We ran r2SCAN on HSE06 geometries on interstitial Tc in diamond cubic Si (Fd-3m) (charge -1, spin 1, about Td symmetry, nucleus: Tc with 10 Si at 2.44 to 2.72 Å, part of the defect and with the most spin) (remark: transition-metal guests' couplings missed their lab check; sensitive to the k-mesh; the orbital term is left out, and may be large) and found that its isotropic ⁹⁹Tc hyperfine coupling a is -180 MHz and its axial ⁹⁹Tc hyperfine coupling b (A∥ = a + 2b) is 0.00 MHz.